Computed values

Q: What does rev-vdW-DF2 give for Cu(cyclo[CH2CH2CHCHCH2CHCHCH])(hfac) adsorbed on Al/Cu-terminated θ-CuAl2(101) (hfac: hexafluoroacetylacetonate) (remark: a bond is so stretched that an adsorbate may be little more than its pieces)?
A: The Cu–C bond length in the adsorbate is 2.28 Å, the longest O-C bond length in the adsorbate is 1.44 Å and the longest C-F bond length in the adsorbate is 1.37 Å.